First-principles data

Within DFT-r2SCAN, a Zn atom (bonded to 4 O; 3.74 Å from the defect) at an O vacancy holding two H (charge 0; as two H on metals; the missing O was bonded to 1 In and 2 Zn; nearest metals Zn at 2.0 Å, In at 2.1 Å, Zn at 2.3 Å, In at 3.4 Å and In at 3.4 Å) in In-Zn-O in the amorphous phase (In:Zn at. ratio 2:1) (remark: not checked against measurements; a learned potential made the glass; with the core hole its sign may differ) is found to have an initial-state chemical shift of the Zn 1s binding energy from its mean in the defect-free film of -0.24 eV and a Zn 1s binding energy shift without final-state effects, relative to the same atom in the absence of the defect of -0.04 eV.
Within DFT-r2SCAN, a Zn atom (bonded to 4 O; 3.33 Å from the defect) at an O vacancy holding two H (charge 0; as two H on metals; the missing O was bonded to 4 In; nearest metals In at 2.2 Å, In at 2.3 Å, In at 2.4 Å, In at 2.8 Å and Zn at 3.0 Å) in amorphous multicomponent oxide with In, Ga and Zn cations in a mole ratio of 2:1:3 (remark: not checked against measurements; a learned potential made the glass; with the core hole its sign may differ) is found to have an initial-state chemical shift of the Zn 1s binding energy from its mean in the defect-free film of 0.17 eV and a Zn 1s binding energy shift without final-state effects, relative to the same atom in the absence of the defect of 0.17 eV.
A Zn atom (bonded to 4 O; to 5 O without the defect; 2.50 Å from the defect) at an O vacancy (charge 0; the missing O was bonded to 4 Zn; nearest metals Zn at 1.6 Å, Zn at 1.7 Å, Zn at 1.8 Å, Zn at 2.5 Å and In at 3.0 Å) in In-Zn-O in the amorphous phase (In:Zn at. ratio 1:5) was studied in DFT-r2SCAN (remark: not checked against measurements; a learned potential made the glass; it may ionize in a larger cell; with the core hole its sign may differ), where its initial-state chemical shift of the Zn 1s binding energy from its mean in the defect-free film equals 0.37 eV and its Zn 1s binding energy shift without final-state effects, relative to the same atom in the absence of the defect equals 0.36 eV.
A Zn atom (bonded to 4 O; 2.98 Å from the defect) at an O vacancy holding two H (charge +2; as one H on metal and a hydroxyl; the missing O was bonded to 2 Ga and 1 Zn; nearest metals Ga at 1.7 Å, Zn at 2.0 Å, Ga at 2.9 Å, Zn at 3.0 Å and Ga at 3.3 Å) in Ga-Zn-O in the amorphous phase (Ga:Zn at. ratio 1:5) was studied in DFT-r2SCAN (remark: not checked against measurements; a learned potential made the glass; without the cell's charged background, about 0.2 eV higher per unit of positive charge; with the core hole its sign may differ), where its initial-state chemical shift of the Zn 1s binding energy from its mean in the defect-free film equals 0.59 eV and its Zn 1s binding energy shift without final-state effects, relative to the same atom in the absence of the defect equals 0.16 eV.
Within DFT-r2SCAN, a Zn atom (bonded to 4 O and 1 H; to 5 O without the defect; 1.97 Å from the defect) at an O vacancy holding one H (charge -1; as H on metal; the missing O was bonded to 1 In, 1 Ga and 2 Zn; nearest metals Zn at 1.9 Å, Zn at 2.0 Å, Ga at 2.2 Å, In at 2.2 Å and Ga at 3.4 Å) in amorphous multicomponent oxide with In, Ga and Zn cations in a mole ratio of 1:4:1 (remark: not checked against measurements; a learned potential made the glass; metals trap two of the electrons, and in HSE06 such forms are almost never as stable as charge +1; includes a lasting rearrangement of the glass; without the cell's charged background, about 0.2 eV higher per unit of positive charge; with the core hole its sign may differ) is found to have an initial-state chemical shift of the Zn 1s binding energy from its mean in the defect-free film of 0.49 eV and a Zn 1s binding energy shift without final-state effects, relative to the same atom in the absence of the defect of 0.21 eV.
A Zn atom (bonded to 4 O; 3.82 Å from the defect) at interstitial H (charge +1; as a hydroxyl; nearest metals Ga at 2.2 Å, Zn at 2.3 Å, Zn at 2.3 Å, Zn at 2.7 Å and Zn at 2.8 Å) in amorphous multicomponent oxide with In, Ga and Zn cations in a mole ratio of 1:3:6 was studied in DFT-r2SCAN (remark: not checked against measurements; a learned potential made the glass; includes a lasting rearrangement of the glass; without the cell's charged background, about 0.2 eV higher per unit of positive charge; with the core hole its sign may differ), where its initial-state chemical shift of the Zn 1s binding energy from its mean in the defect-free film equals 0.12 eV and its Zn 1s binding energy shift without final-state effects, relative to the same atom in the absence of the defect equals 0.36 eV.
Within DFT-r2SCAN, a Zn atom (bonded to 4 O; 3.99 Å from the defect) at interstitial H (charge +1; as a hydroxyl; nearest metals Zn at 2.3 Å, Zn at 2.4 Å, Zn at 2.5 Å, Zn at 2.8 Å and In at 3.3 Å) in In-Zn-O in the amorphous phase (In:Zn at. ratio 1:3) (remark: not checked against measurements; a learned potential made the glass; includes a lasting rearrangement of the glass; without the cell's charged background, about 0.2 eV higher per unit of positive charge; with the core hole its sign may differ) is found to have an initial-state chemical shift of the Zn 1s binding energy from its mean in the defect-free film of 0.22 eV and a Zn 1s binding energy shift without final-state effects, relative to the same atom in the absence of the defect of -0.08 eV.
Within DFT-r2SCAN, a Zn atom (bonded to 5 O; 3.53 Å from the defect) at interstitial H (charge -1; as H on metal; nearest metals Zn at 1.6 Å, Zn at 1.8 Å, Ga at 3.1 Å, Ga at 3.2 Å and Zn at 3.3 Å) in amorphous Ga-Zn oxide (Ga:Zn = 1:1) (remark: not checked against measurements; a learned potential made the glass; usually not the lowest form at this charge; without the cell's charged background, about 0.2 eV higher per unit of positive charge; with the core hole its sign may differ) is found to have an initial-state chemical shift of the Zn 1s binding energy from its mean in the defect-free film of -0.24 eV and a Zn 1s binding energy shift without final-state effects, relative to the same atom in the absence of the defect of -0.05 eV.
Within DFT-r2SCAN, a Zn atom (bonded to 4 O; 3.56 Å from the defect) at an O vacancy (charge 0; the missing O was bonded to 3 In and 2 Zn; nearest metals Zn at 1.6 Å, In at 1.9 Å, In at 2.4 Å, Zn at 2.4 Å and In at 2.7 Å) in amorphous In-Zn oxide (In:Zn = 1:2) (remark: not checked against measurements; a learned potential made the glass; includes a lasting rearrangement of the glass; with the core hole its sign may differ) is found to have an initial-state chemical shift of the Zn 1s binding energy from its mean in the defect-free film of 0.06 eV and a Zn 1s binding energy shift without final-state effects, relative to the same atom in the absence of the defect of 0.00 eV.
Within DFT-r2SCAN, a Zn atom (bonded to 4 O; 3.00 Å from the defect) at interstitial H (charge -1; as a hydroxyl; nearest metals Ga at 2.4 Å, Ga at 2.6 Å, Zn at 2.6 Å, Zn at 2.8 Å and Zn at 3.0 Å) in Ga-Zn-O in the amorphous phase (Ga:Zn at. ratio 1:2) (remark: not checked against measurements; a learned potential made the glass; metals trap two of the electrons, and in HSE06 such forms are almost never as stable as charge +1; without the cell's charged background, about 0.2 eV higher per unit of positive charge; with the core hole its sign may differ) is found to have an initial-state chemical shift of the Zn 1s binding energy from its mean in the defect-free film of -0.17 eV and a Zn 1s binding energy shift without final-state effects, relative to the same atom in the absence of the defect of -0.04 eV.
A Zn atom (bonded to 4 O; 3.73 Å from the defect) at an O vacancy with one H 3.9 Å away (charge -1; as H on metal; the missing O was bonded to 2 In and 1 Zn; the metals nearest to the vacant site are Ga at 1.1 Å, Zn at 1.8 Å, Zn at 2.0 Å, In at 3.3 Å and Zn at 3.4 Å) in amorphous multicomponent oxide with In, Ga and Zn cations in a mole ratio of 3:1:1 was studied in DFT-r2SCAN (remark: not checked against measurements; a learned potential made the glass; it may ionize in a larger cell; metals trap two of the electrons, and in HSE06 such forms are almost never as stable as charge +1; without the cell's charged background, about 0.2 eV higher per unit of positive charge; with the core hole its sign may differ), where its initial-state chemical shift of the Zn 1s binding energy from its mean in the defect-free film equals -0.26 eV and its Zn 1s binding energy shift without final-state effects, relative to the same atom in the absence of the defect equals -0.24 eV.
Within DFT-r2SCAN, a Zn atom (bonded to 4 O; 3.14 Å from the defect) at interstitial H (charge -1; as H on metal; nearest metals In at 1.7 Å, Ga at 1.8 Å, Ga at 2.5 Å, Zn at 3.1 Å and Ga at 3.4 Å) in amorphous multicomponent oxide with In, Ga and Zn cations in a mole ratio of 1:2:1 (remark: not checked against measurements; a learned potential made the glass; usually not the lowest form at this charge; includes a lasting rearrangement of the glass; without the cell's charged background, about 0.2 eV higher per unit of positive charge; with the core hole its sign may differ) is found to have an initial-state chemical shift of the Zn 1s binding energy from its mean in the defect-free film of 0.09 eV and a Zn 1s binding energy shift without final-state effects, relative to the same atom in the absence of the defect of -0.07 eV.
Within DFT-r2SCAN, a Zn atom (neighbours O at 1.94, 1.99, 2.01 and 2.05 Å; nearest metal Zn at 2.72 Å) in amorphous multicomponent oxide with In, Ga and Zn cations in a mole ratio of 5:1:6 (defect-free, melt-quenched sample 6) (remark: not checked against measurements; a learned potential made the glass) is found to have an initial-state chemical shift of the Zn 1s binding energy from its mean in the defect-free film of 0.13 eV.
A Zn atom (bonded to 4 O; 3.34 Å from the defect) at interstitial H (charge -1; as a hydroxyl; nearest metals In at 2.4 Å, In at 2.6 Å, Zn at 2.6 Å, Zn at 2.8 Å and Ga at 2.9 Å) in amorphous InGaZnO<sub>4</sub> cooled from the melt at 270 K/ps was studied in DFT-r2SCAN (remark: not checked against measurements; a learned potential made the glass; it may ionize in a larger cell; metals trap two of the electrons, and in HSE06 such forms are almost never as stable as charge +1; includes a lasting rearrangement of the glass; without the cell's charged background, about 0.2 eV higher per unit of positive charge; with the core hole its sign may differ), where its initial-state chemical shift of the Zn 1s binding energy from its mean in the defect-free film equals 0.00 eV and its Zn 1s binding energy shift without final-state effects, relative to the same atom in the absence of the defect equals -0.29 eV.
Within DFT-r2SCAN, a Zn atom (neighbours O at 1.90, 1.94, 1.99 and 2.04 Å; nearest metal Zn at 3.08 Å; 2.09 Å from the defect) at an O vacancy (charge +2; the missing O was bonded to 3 In and 1 Zn; nearest metals Zn at 2.1 Å, In at 2.5 Å, In at 2.6 Å, In at 2.8 Å and Zn at 3.1 Å) in amorphous multicomponent oxide with In, Ga and Zn cations in a mole ratio of 5:1:3 (remark: not checked against measurements; a learned potential made the glass; includes a lasting rearrangement of the glass; without the cell's charged background, about 0.2 eV higher per unit of positive charge; with the core hole its sign may differ) is found to have an initial-state chemical shift of the Zn 1s binding energy from its mean in the defect-free film of -0.44 eV and a Zn 1s binding energy shift without final-state effects, relative to the same atom in the absence of the defect of -0.57 eV.
Within DFT-r2SCAN, a Zn atom (bonded to 5 O; 3.72 Å from the defect) at an O vacancy holding one H (charge -1; as H on metal; the missing O was bonded to 2 In, 1 Ga and 1 Zn; nearest metals Ga at 1.6 Å, In at 2.1 Å, In at 2.2 Å, Zn at 2.9 Å and Zn at 3.0 Å) in amorphous In-Ga-Zn oxide (In:Ga:Zn = 3:2:1) (remark: not checked against measurements; a learned potential made the glass; it may ionize in a larger cell; metals trap two of the electrons, and in HSE06 such forms are almost never as stable as charge +1; without the cell's charged background, about 0.2 eV higher per unit of positive charge; with the core hole its sign may differ) is found to have an initial-state chemical shift of the Zn 1s binding energy from its mean in the defect-free film of -0.32 eV and a Zn 1s binding energy shift without final-state effects, relative to the same atom in the absence of the defect of -0.28 eV.
A Zn atom (bonded to 6 O; 3.85 Å from the defect) at an O vacancy (charge +2; the missing O was bonded to 3 Ga and 1 Zn; nearest metals Ga at 2.4 Å, Ga at 2.4 Å, Ga at 2.5 Å, Zn at 2.7 Å and Zn at 3.0 Å) in Ga-Zn-O in the amorphous phase (Ga:Zn at. ratio 2:1) was studied in DFT-r2SCAN (remark: not checked against measurements; a learned potential made the glass; includes a lasting rearrangement of the glass; without the cell's charged background, about 0.2 eV higher per unit of positive charge; with the core hole its sign may differ), where its initial-state chemical shift of the Zn 1s binding energy from its mean in the defect-free film equals -0.21 eV and its Zn 1s binding energy shift without final-state effects, relative to the same atom in the absence of the defect equals 0.14 eV.